Simulation summary

Task: estimate the r2SCAN+rVV10 result for Sc2CHF (space group P3m1).
Answer: ΔH_f -1.7 eV atom⁻¹

Q: What does DFT (r2SCAN) give for NNiSr (space group P4₂/mmc, No. 131)?
A: The average volume per atom is 17 A^3/atom.